Computed values

We ran DFT (r2SCAN) on AlOF (aluminum fluoride oxide) [P-6m2, hexagonal] and found that its density is 3.33 g/cm³, its energy above competing phases is 119 meV/atom and its cohesive energy is 5.88 eV/atom.
When rock-salt lutetium monoselenide is calculated with DFT (r2SCAN), the shear modulus is 33 GPa and the Young's modulus is 89 GPa.
When VPS3 (vanadium phosphorus trisulfide) [C2/m, monoclinic] is calculated with hybrid DFT (HSE06), the theoretical least direct gap is 3.18 eV.
We ran DFT (r2SCAN) on NaCaSi4 [R-3m, rhombohedral] and found that its bulk modulus is 52 GPa.